Compound  Case  Method  Remark  Result
wurtzite GaN with Ca on 8.33% of the cation sites and Si on 8.33% of the cation sites  (0001) film at -2% biaxial strain, one quasi-random Ga40Ca4Si4N48 cell, single domain  DFT-r2SCAN  not checked against measurements  piezoelectric tensor component e33 0.41 C m⁻²; piezoelectric tensor component e31 -0.53 C m⁻²; piezoelectric tensor component e15 -0.45 C m⁻²; effective e31 of a clamped film -0.65 C m⁻²
fcc Rh Σ3(112)[1-10] symmetrical tilt grain boundary with Cl solute  one Rh atom replaced by solute per 0.71 nm² of GB, 0.5 Å from the boundary plane  DFT-r2SCAN  this method missed its lab check  energy change on moving the solute from a substitutional site in bulk Rh to the segregation site -1.07 eV
amorphous In-Ga-Zn-O (In:Ga:Zn = 2:1:1)  Zn atom (bonded to 4 O at 1.93 to 2.03 Å), pristine, quenched model 1  LAK on r2SCAN geometries  such values missed their lab check; a learned potential made the glass  ⁶⁷Zn C_Q -15.8 MHz
RuAl(100) slab with one S atom substituted at the Ru site 4.3 Å below its Al-terminated surface  -  RPBE on rescaled rev-vdW-DF2 geometries  the same calculation in rev-vdW-DF2 missed its lab check on pure metals  formation energy of substitutional S on the Ru site relative to H2S(g) − H2(g) and Ru(s) 1.96 eV
indium gallium oxide (amorphous, 1 In per 1 Ga)  O atom (bonded to 3 In; to 3 In and 1 Ga without the defect; 2.26 Å from the defect) at an O vacancy holding one H (charge -1; as H on metal; the missing O was bonded to 3 In and 1 Ga; nearest metals Ga at 1.7 Å, In at 1.8 Å, In at 2.5 Å, Ga at 3.6 Å and Ga at 3.7 Å)  LAK on r2SCAN geometries  such values missed their lab check; a learned potential made the glass; metals trap two of the electrons, and in HSE06 such forms are almost never as stable as charge +1  ¹⁷O QCC (C_Q) 3.57 MHz
gas-phase dissociative ionization e⁻ + SnMeI → SnI⁺ + CH3 + 2 e⁻  -  ωB97M-V//ωB97X-D3(BJ)  not checked against measurements  0 K thermochemical threshold energy 9.33 eV
bare Cu(111)  butylphosphonic acid adsorbed, 1.48 nm² cell  r2SCAN+rVV10  -  change in the cell's dipole moment on adsorption (positive if its positive end points outward) 0.58 e Å; adsorption-induced change in work function, ΔW -0.71 eV; vibrational zero-point term in the adsorption energy -0.01 eV; harmonic-limit adsorption entropy at 250 °C, 1 bar -201 J/(mol K)
amorphous WO3 with 4.1 OH per nm² (a model of tungsten's native oxide)  reaction O-H* + Mo(C6H6)2 → O-Mo(C6H6)(C6H6·H)*, 1.46 nm² cell, gas at 10 Pa  transition-state theory on rev-vdW-DF2//r2SCAN+rVV10  this method missed its lab check on sticking probabilities; a lower path may exist; a spin crossing wasn't calculated; an electron probably moves on adsorption; may be too low, as electrons probably enter the slab's coarsely sampled conduction band; one patch of a glass that a learned potential made; the adsorbed molecule is an ion; the path was followed in a higher electronic state; with estimated vibrations  common logarithm of the forward reaction rate coefficient (per second, from the adsorbed state) at 250 °C 1.2
clean rutile TiO2(110) surface  O atom (in ClMoO2; bonded to Mo, and to Ti of the surface) of the adsorbed product of the step MoO2Cl2 → MoO2Cl* + Cl*, 0.87 nm⁻² coverage  r2SCAN+rVV10  the product may have lower forms  O-Mo bond distance 1.82 Å; adsorbate–surface O–Ti bond length 1.95 Å; Δz above the uppermost heavy atom of the adsorbate-free surface 0.7 Å
gas-phase EI fragmentation pathway CH2FCHF + e⁻ → [CH2F]⁺ + CHF + 2e⁻  parent molecule: 1,2-difluoroethyl radical  r2SCAN-D4//ωB97X-D3(BJ)  not checked against measurements  0 K thermochemical threshold energy 13.12 eV
Ru(10-10) with adsorbed HCl and no other surface species or termination layer  coverage 1.09 per nm², reacted: split into Cl (on Ru) and H (on Ru), 1 Cl-H bond opened  vdW-DF2  -  closest bonding distance of adsorbate Cl to surface Ru 2.49 Å
a free-standing (110) film of 5 cation layers cut from tetragonal (P42/nmc) ZrO2  indexed on a 3.6 × 3.6 × 5.2 Å cell, bare, held to its symmetry  LDA on r2SCAN+rVV10 geometries  not checked against measurements  bulk energy difference ΔE, parent phase minus monoclinic (P21/c) phase 54.7 meV per cation
the gas-phase silylation CuI + Si2H6 → Cu(SiH3) + SiH3I  -  transition-state theory with Eckart tunneling on ωB97M-V//ωB97X-D3(BJ)  not checked against measurements; overstated, as the saddle lies below the reactants  base-10 logarithm of the high-pressure-limit probability of reaction per collision at 100 °C -4.5; base-10 logarithm of the high-pressure-limit probability of reaction per collision at 200 °C -4.3; base-10 logarithm of the high-pressure-limit probability of reaction per collision at 300 °C -4.2; base-10 logarithm of the high-pressure-limit probability of reaction per collision at 400 °C -4.2
free-standing HfO2 slab (parent phase: polar orthorhombic Pca21, orientation: (001), cation layers: 6)  [001] polar axis, 1×2 in-plane cell, 2 × (OH⁻ added to the positive side, H⁺ to the negative side), 2 × Hf→In substitution and 1 × O vacancy in each 52 Å² cell, dopants at mid-thickness  PBEsol on r2SCAN+rVV10 geometries  not checked against measurements  solution energy (taking up bixbyite In2O3 and giving off monoclinic HfO2) 0.123 eV per In
gas-phase reaction Zr(iPr)(NMe2)3 → ZrH(NMe2)3 + propene  -  transition-state theory on CCSD(T)//PBE0-D3(BJ)  not checked against measurements  base-10 logarithm of the high-pressure limiting rate constant (in s⁻¹) at 200 °C -1.7; base-10 logarithm of the high-pressure limiting rate constant (in s⁻¹) at 300 °C 0.9; base-10 logarithm of the high-pressure limiting rate constant (in s⁻¹) at 400 °C 2.6
the aqueous cleavage of the Si-F bond of Si(SiH3)3-F (a cluster model of silicon after a halogen's etch) by OH⁻  1 further explicit water, etchant at 1 mol/L, associative path  ωB97M-V/SMD//B3LYP-D4  this method missed its lab check; the change with temperature is unreliable; rough, as its top isn't a saddle; with so few waters the separated reactants lie too high, so the etchant seems too reactive  activation free energy at 80 °C (largest rise from the reactants or any earlier minimum) 36.5 kJ mol⁻¹; per-bond log10 TST rate (rate in s⁻¹) for 1 M etchant at T = 80 °C 7.5
OH-covered bixbyite-type Y2O3(111) with 3.1 nm⁻² bridge-bonded OH, after one-for-one Cl-for-OH exchange of 0.5 OH nm⁻²  reaction OH(surface) + HCl(g) → Cl(surface) + H2O(g), surface area of 1.94 nm² per cell  HSE06//r2SCAN+rVV10  not checked against measurements  average ΔE of reaction over the coverage range from zero to the present coverage -1.10 eV
the reaction SiH2N(C(CH3)(NCH3))(CH3)* → Me-amd* + SiH2* on Co/Si-terminated CoSi(100)  Me-amd: N,N'-dimethylacetamidinate  r2SCAN+rVV10//rev-vdW-DF2  the same calculation in rev-vdW-DF2 missed its lab check; the slab's lower magnetic state isn't used; the top lies below the separated reactants or products  intrinsic activation energy of the surface step, from the adsorbed reactant -0.02 eV
amorphous In-Ga-Zn-O (In:Ga:Zn = 1:3:2)  Ga atom (neighbours O at 1.79, 1.80 and 1.89 Å; nearest metal Ga at 2.91 Å; 1.62 Å from the defect) at an O vacancy (charge +1; the missing O was bonded to 2 Ga and 1 Zn; nearest metals Ga at 1.6 Å, Ga at 1.9 Å, Zn at 2.1 Å, Zn at 3.8 Å and Ga at 3.8 Å)  LAK on r2SCAN geometries  not checked against measurements; a learned potential made the glass; the isotropic part lacks core polarization; this form is never the stable one in HSE06  isotropic average Tr(A)/3 of the ⁶⁹Ga hyperfine tensor 571 MHz; principal value of A(⁶⁹Ga) with the smallest magnitude 522 MHz; ⁶⁹Ga hyperfine tensor eigenvalue of second-largest magnitude 526 MHz; ⁶⁹Ga hyperfine coupling Azz (largest-magnitude principal value) 664 MHz
H-covered 4H-SiC(0001) with bilayer steps  reaction H* + H* → H2(g) (recombinative desorption) at two neighbouring atoms of a step's edge (C-H and C-H), 2.62 nm² cell  RPBE//r2SCAN+rVV10  r2SCAN+rVV10 missed its lab check on barriers; a higher saddle may lie on the way; a spin crossing wasn't calculated; its electronic state is in doubt; the saddle covers only part of the step  reverse activation barrier measured from the adsorbed final state 0.56 eV
loss of one H atom from adsorbed Mo(CH2CHCHCH2)2 to the Mo(110) surface, leaving Mo(CH2CHCHCH2)(CH2CHCHCH)* and H*  -  harmonic transition-state theory on RPBE//rev-vdW-DF2  the barrier may be far too high, as the path may not begin at the reactant's lowest pose  log10(k1/s⁻¹), forward step, T = 200 °C 5.3; log10(k1/s⁻¹), forward step, T = 300 °C 6.7; log10(k1/s⁻¹), forward step, T = 400 °C 7.7; log10 of the reverse rate coefficient in s⁻¹ per surface site at 300 °C, for unit coverages of the reacting species 2.2
isolated slab with 2 metal-atom layers built from bulk Fm-3m HfO2 in the (100) orientation  pristine surface, fixed symmetry  one-shot HSE06 on r2SCAN+rVV10 orbitals and geometries  not checked against measurements; keeps its phase only while its symmetry is held; the k-mesh can miss a band edge  E_vac − E_VBM averaged over both surfaces 8.10 eV; EA (average of both surfaces) 5.80 eV; calculated bandgap energy (counting any surface states) 2.3 eV
3-hexyne adsorbed on TiN(111), with a full layer of O in the places of the next N  undissociated, 0.68 molecules/nm²  rev-vdW-DF2  an idealized termination; a bond of the surface opens  closest bonding distance of adsorbate C to surface Ti 2.35 Å
vacant O site near the boundary between non-crystalline ZrO2 and non-crystalline Al2O3  0.1 Å into the amorphous Al2O3 from interface 1, total charge 0, reaction: the O vacancy + H2 → 2 H on its cations  r2SCAN+rVV10  one path at one site in one model; the H2 is bound to the site; not checked against measurements  final-state energy relative to the isolated neutral site and gas-phase H2 -0.76 eV